Computed values

PBE0-D3(BJ)//ωB97X-D3(BJ) predicts that the gas-phase ion-pair formation e⁻ + SeCl(OSiMe3) → SeCl⁻ + OSiMe3⁺ (rearranged) + e⁻ (remark: not checked against measurements) has a thermodynamic threshold (T = 0 K) of 6.46 eV.